DFT results

According to PBE, a neutral O vacancy (4-fold site) in hexagonal La2O3 in P-3m1 (30-atom cell, O-rich) (remark: doubtful: it includes the strain energy of another functional's geometry) has a defect formation energy of 6.37 eV. According to r²SCAN, a neutral missing S atom (v_{S}) (next to 1 Cu and 3 Zr) in LiCuZr4S8 in I-4m2, No. 119 (28 atoms per supercell, pure elements as reference) (remark: doubtful: it includes the strain energy of another functional's geometry) has a defect formation energy of 4.61 eV. According to PBEsol, the neutral O interstitial (O_{i}) in rock-salt ZrN in Fm-3m, No. 225 (supercell of 32 atoms, under zirconium-rich conditions) has a defect formation energy of -0.19 eV. According to PBE, a neutral missing Ge atom (v_{Ge}) in Si7Ge in Cm, No. 8 (supercell of 32 atoms, under silicon-rich conditions) has a defect formation energy of 3.01 eV. According to MACE-MPA-0 (machine-learned potential), a neutral P-on-Ga antisite defect (P_{Ga}) (site 2 of 6) in Ga3PAs2 in P3m1, No. 156 (36 atoms per supercell, pure elements as reference) has a defect formation energy of 2.17 eV. At the PBE+D3 level, a neutral Hg-on-Se antisite defect (Hg_{Se}) in Cd2HgS2Se in P3m1, No. 156 (+1.6% biaxial strain in the (0001) plane of the ordered structure, 24-atom supercell, referenced to the pure elements) (remark: doubtful: it includes the strain energy of another functional's geometry) shows a defect formation energy of 1.96 eV. According to PET-OMat-S+D3(BJ) (machine-learned potential), a neutral Si interstitial in GeSi2N4 in Cc (28-atom cell, from the pure elements) has a defect formation energy of 7.47 eV. At the vdW-DF-C09 level, a neutral missing Ta atom (v_{Ta}) in Li2TaNbO6 in R3, No. 146 (40 atoms per supercell, pure elements as reference) (remark: doubtful: it includes the strain energy of another functional's geometry) shows a defect formation energy of 18.08 eV. At the PBE level, a neutral missing Mg atom (v_{Mg}) (site 2 of 2) in Mg2CdZnO4 in Cm, No. 8 (32 atoms per supercell, pure elements as reference) shows a defect formation energy of 7.72 eV. At the LDA level, the neutral C interstitial (C_{i}) in cubic LuH2 (supercell of 24 atoms, under hydrogen-rich conditions) (remark: doubtful: it includes the strain energy of another functional's geometry) shows a defect formation energy of 1.35 eV. According to PET-OMat-S (machine-learned potential), a neutral Sn vacancy in Mg6HgSn in P4/mmm (32-atom cell, from the pure elements) has a defect formation energy of 1.29 eV. At the PBE level, a neutral Si-on-Ge antisite in Ge3Si3N8 in P-6 (28-atom cell, from the pure elements) shows a defect formation energy of -2.44 eV. According to r²SCAN+D4, neutral interstitial Ag (Ag_{i}) in AgAl in R-3m, No. 166 (supercell of 32 atoms, under silver-rich conditions) (remark: doubtful: it includes the strain energy of another functional's geometry) has a defect formation energy of 2.68 eV. At the vdW-DF-cx level, a neutral Sr-on-Hf antisite in BaSrHfTiO6 in F-43m (40-atom cell, from the pure elements) (remark: doubtful: it includes the strain energy of another functional's geometry) shows a defect formation energy of 8.03 eV. According to r²SCAN, a neutral N vacancy (site 4 of 6) in In2AlN3 in Cm (24-atom cell, from the pure elements) has a defect formation energy of 1.67 eV. At the PET-MAD-S 1.6+D3(BJ) (machine-learned potential) level, a neutral Se-on-Te antisite defect (Se_{Te}) (next to 3 Ga) in InGaSeTe in P3m1, No. 156 (32 atoms per supercell, pure elements as reference) shows a defect formation energy of -0.40 eV. At the PET-OMat-S (machine-learned potential) level, a neutral missing Si atom (v_{Si}) (next to 1 Ge, 1 Si and 4 Ti) in HfTiSi3Ge in Cm, No. 8 (24 atoms per supercell, pure elements as reference) shows a defect formation energy of 0.62 eV. At the r²SCAN+D3(BJ)-ATM level, a neutral missing Cd atom (v_{Cd}) (site 1 of 2) in Li4Cd2SiGeO8 in Pm, No. 6 (32 atoms per supercell, pure elements as reference) (remark: doubtful: it includes the strain energy of another functional's geometry) shows a defect formation energy of 6.00 eV. At the PBEsol level, a neutral missing Si atom (v_{Si}) (site 4 of 5) in Ge3Si5 in P3m1, No. 156 (supercell of 32 atoms, under silicon-rich conditions) (remark: doubtful: it includes the strain energy of another functional's geometry) shows a defect formation energy of 2.47 eV. According to WC, a neutral Pt-on-Sc antisite in CaScPt4 in F-43m (24-atom cell, from the pure elements) (remark: doubtful: it includes the strain energy of another functional's geometry) has a defect formation energy of 2.66 eV. At the PBE level, a neutral Al-on-Zn antisite defect (Al_{Zn}) in gahnite (ZnAl2O4) (28 atoms per supercell, pure elements as reference) shows a defect formation energy of -0.35 eV. According to r²SCAN, a neutral missing Pt atom (v_{Pt}) (site 1 of 2) in LaYPt4Si4 in Cmmm, No. 65 (30 atoms per supercell, pure elements as reference) (remark: doubtful: it includes the strain energy of another functional's geometry) has a defect formation energy of 3.31 eV. At the PBEsol level, a neutral Ge vacancy (site 1 of 6) in SiGe in Cm (36-atom cell, Ge-rich) shows a defect formation energy of 2.87 eV. According to LAK, a neutral missing S atom (v_{S}) (next to 3 Mo) in ZrMoS4 in P-6m2, No. 187 (24 atoms per supercell, pure elements as reference) (remark: doubtful: it includes the strain energy of another functional's geometry) has a defect formation energy of 3.12 eV.